Crystal & System & Theory & Remark & N 1s binding energy (referenced to the vacuum level of the adsorbate-free surface, calibrated to one measured line) [eV] \\
\hline
α-cristobalite SiO2(101) with 4.9 single silanols per nm² & N atom (in C2H7Cl2HfN2; bonded to N, 2 C and Hf) of the adsorbed product of the step O-HfCl3* + Me2NNH2 → O-HfCl2(NHNMe2)* + HCl (earlier: HfCl4 binds at O-H and loses Cl as HCl), coverage 0.61 per nm² & HSE06 ΔSCF on r2SCAN+rVV10 geometries & its lab check passed, but had no case like this; the product may have lower forms & 406.08 \\